DFT results

Q: What does HSE06 give for Nb substituting for Ta (site 2 of 2) in HfTi2TaN4 in P3m1 (25% Nb)?
A: The near-Fermi-level density of states (DOS, window half-width ≈ 0.4 eV) is 0.282 states/eV per atom.